Calculated properties

r2SCAN gives In-site Re (Re_In) in indium phosphide (total magnetization (μB): 1 for q = +1, 0 for q = 0) (remark: such values missed their lab check) a structural relaxation energy of the q = +1 state from the atomic positions of the q = 0 state of 0.09 eV, a Huang–Rhys factor in charge state +1, starting from the geometry of charge state 0 of 4.0, a ħΩ (charge +1, +1/0 configuration coordinate) of 17 meV, a structural relaxation energy of the q = 0 state from the atomic positions of the q = +1 state of 0.09 eV, a Huang–Rhys factor in charge state 0, starting from the geometry of charge state +1 of 4.1 and a ħΩ (charge 0, +1/0 configuration coordinate) of 18 meV.